Calculations on a V_O + NH complex near the a-La₂O₃/a-SiO₂ interface (d_int = 0.5 Å (in a-La₂O₃, from interface #1)) with hybrid DFT (HSE06) (remark: one site in one model; the glass itself may hold the carrier; the passivant doesn't stay bonded at the defect; a lower electronic state wasn't relaxed; includes a wider rearrangement of the stack; involves a charge at which the stack's own anions bond to each other; an unsure charge correction; its depth differs with its charge; this method missed its lab check) yield a transition level above valence band of amorphous La2O3 (+6/+5) of 0.57 eV.